tetragonal sodium palladium hydride Na₂PdH₄ in #139, neutral Pd vacancy, vs. pure elements, 28 atoms/cell | HSE (remark: doubtful: it includes the strain energy of another functional's geometry) | E_form: 2.38 eV
trigonal Pt₇Ag₂ intermetallic in #162 | HSE | mean density of states in a window of roughly ±0.2 eV centred on E_F: 0.805 states/eV per atom